Simulation summary

[PBEsol on HSE06 geometries] monoclinic hafnium oxide, nearest-neighbor W_Hf–La_Hf pair, charge -2, spin 3/2, about C1 symmetry, nucleus: Hf with 7 O at 2.03 to 2.27 Å, 3.35 Å from the atom with the most spin (remark: hardly checked against measurements for such a metal; the isotropic part lacks core polarization): ¹⁷⁷Hf Fermi contact hyperfine interaction = 6.86 MHz, ¹⁷⁷Hf anisotropic hyperfine parameter b (A∥ = a + 2b) = -0.28 MHz